First-principles data

* Br7ClTaY (space group #1): DFT-LDA mixing energy relative to YTaCl8 and YTaBr8 in the P2 structure -0.412 meV atom⁻¹, mh* (harmonic average over directions) 1.158 m₀
* Br5Cl3TaY (space group #1): PBE+D3(BJ) mixing energy relative to YTaCl8 and YTaBr8 in the P2 structure 3.403 meV atom⁻¹